Calculated properties

CCHCCCHCHCC* dissociation into CCCHCHCC* and CHC* on Rh(100) by harmonic transition-state theory on RPBE//rev-vdW-DF2 (remark: the barrier may be too low, as DFT didn't follow the whole path) => log10 of the forward rate coefficient in s⁻¹ at 200 °C 2.8, log10 of the forward rate coefficient in s⁻¹ at 300 °C 4.7, log10 of the forward rate coefficient in s⁻¹ at 400 °C 6.0, log10 of the site-normalized backward rate constant in s⁻¹ at unit coverages, 300 °C 1.7
bismuth diffusion along the Σ11 (113)[1-10] symmetric tilt grain boundary in face-centered cubic copper by RPBE (remark: the same calculation in r2SCAN missed its lab check) => energy of Bi in the substitutional position above its ground-state configuration there 0.02 eV, relative energy of the substitutional Bi–vacancy pair on Cu sites, referenced to the most stable Bi state there 0.00 eV
exchange reaction Rh(CH2CHCH2)3(g) + Zn(C2H5)2(g) → Rh(CH2CHCH2)2(C2H5)(g) + Zn(CH2CHCH2)(C2H5)(g) by transition-state theory with Eckart tunneling on PW6B95-D3(BJ)//ωB97X-D3(BJ) (remark: not checked against measurements; part of the path wasn't followed, so the barrier may be higher; a lower saddle may exist) => log10 of the high-pressure-limit rate constant (cm³ molecule⁻¹ s⁻¹) at 100 °C -20.7, log10 of the high-pressure-limit rate constant (cm³ molecule⁻¹ s⁻¹) at 200 °C -19.9, log10 of the high-pressure-limit rate constant (cm³ molecule⁻¹ s⁻¹) at 300 °C -19.3, log10 of the high-pressure-limit rate constant (cm³ molecule⁻¹ s⁻¹) at 400 °C -18.9
diamond (carbon), substitutional magnesium paired with substitutional germanium (MgC–GeC), total magnetic moment 1 μB for q = -1 and 0 μB for q = -2 by HSE06 + one-dimensional multiphonon theory (remark: it has rearranged away from the named sites; the pair isn't bound at some charges; such values missed their lab check badly, and real capture can be far faster) => direct nonradiative multiphonon electron capture cross section at T = 300 K, initial charge state -1 9.2e-19 cm², direct nonradiative multiphonon electron capture cross section at T = 150 K, initial charge state -1 1.1e-19 cm², direct nonradiative multiphonon electron capture cross section at T = 450 K, initial charge state -1 2.2e-18 cm², electron capture coefficient C_n at 300 K by direct multiphonon capture, initial charge state -1 1.5e-11 cm³/s, apparent activation energy for thermally activated electron capture, from σ_n(T) near 300 K, capture at charge -1 0.06 eV
amorphous Al2O3 on amorphous InGaZnO4, W on Ga's site with added H (charge +4; 6.7 Å into the amorphous InGaZnO4 from the interface; nearest its centre are O at 1.0 Å, H at 1.9 Å and W at 1.9 Å) in a stack by PBEsol on HSE06 geometries (remark: atoms' shifts narrowly missed their lab check; one small model of the interface; includes a wider rearrangement of the stack) => defect-induced initial-state Zn 2p CLS of a single atom at 4.0 Å from the centre of the defect 0.53 eV, defect-induced initial-state O 1s CLS of a single atom at 4.0 Å from the centre of the defect 0.59 eV, defect-induced initial-state Zn 2p CLS of a single atom at 4.2 Å from the centre of the defect 0.50 eV, defect-induced initial-state In 3d CLS of a single atom at 4.4 Å from the centre of the defect 0.29 eV, defect-induced initial-state Zn 2p CLS of a single atom at 4.7 Å from the centre of the defect 0.52 eV
B-doped diamond (Fd-3m) with [B] = 5.5×10²¹ cm⁻³ (3.12 at.% on C sites), neutral dopants on a regular lattice, r2SCAN cell of the dopant-free crystal, SOC off by TASK on r2SCAN geometries (remark: the same calculation in HSE06 missed its lab check) => calculated ΔE_g on doping (host-like band edges) -0.135 eV
zirconium diboride in No. 191, zinc hopping between interstitial positions by RPBE on r2SCAN geometries (remark: not checked against measurements) => activation energy for migration in the [001] direction 3.42 eV, upper bound on the migration barrier for three-dimensional diffusion 3.52 eV, relative energy of the true interstitial configuration, referenced to the most stable configuration with the atom on a host site 3.28 eV, E_m for the direct interstitial mechanism, solute never residing on a host site 0.24 eV
exchange reaction ReCl5(g) + SiH(CH3)3(g) → ReHCl4(g) + SiCl(CH3)3(g) by ωB97M-V//ωB97X-D3(BJ) (remark: not checked against measurements; strong spin-orbit coupling is left out) => enthalpy of activation at 298 K (triplet pathway, from separated reactants) 5.2 kJ/mol